crystal; space group; theory; magnetic moment [μB per atom]
Cs3Bi2UTe6; C2/m; r2SCAN+rVV10; 0.0